Calculated properties

Calculations on La4Ni3O10 (space group I4/mmm, No. 139) with r²SCAN yield a heat of formation of -2.7 eV per atom.

With r2SCAN+rVV10, we obtain for Ge3SbTe2 (space group P-3m1, No. 164) a heat of formation of 0.1 eV per atom.

With r2SCAN+U, we obtain for Al3CrO6 (space group R3, No. 146) a heat of formation of -3.1 eV per atom.

Calculations on K2CuAl3Te6 (space group C2/c) with r²SCAN yield a heat of formation of -0.8 eV per atom.

With r²SCAN, we obtain for Cu2WTe4 (space group I-42m, No. 121) a heat of formation of -0.1 eV per atom.

Calculations on Nd9Th (space group P4/m) with r2SCAN+rVV10 yield a heat of formation of 0.0 eV per atom.

Calculations on KTiPtAuSb2 (space group R3m) with r²SCAN yield a heat of formation of -0.6 eV per atom.

Calculations on BeGaAsTe (space group R3m, No. 160) with r2SCAN+rVV10 yield a heat of formation of -0.4 eV per atom.

Calculations on Sr4Ga10Sn13 (space group I-43m, No. 217) with GGA-PBEsol yield a heat of formation of -0.2 eV per atom.

With r2SCAN+rVV10, we obtain for (PH4)Cl·3HF (space group R3) a heat of formation of -0.9 eV per atom.

With r2SCAN+rVV10, we obtain for KTe2 (space group C2/c) a heat of formation of -0.7 eV per atom.

With r2SCAN+rVV10, we obtain for AcPtPb (space group P-6m2, No. 187) a heat of formation of -0.9 eV per atom.

With GGA-PBEsol, we obtain for ScSe (space group P63/mmc, No. 194) a heat of formation of -1.7 eV per atom.

With r²SCAN, we obtain for LiLa2O2(AsO4) (space group P-1) a heat of formation of -2.9 eV per atom.

With r²SCAN, we obtain for VMoC2 (space group P63/mmc, No. 194) a heat of formation of -0.3 eV per atom.

With r²SCAN, we obtain for Zn7O6S (space group P21, No. 4) a heat of formation of -1.5 eV per atom.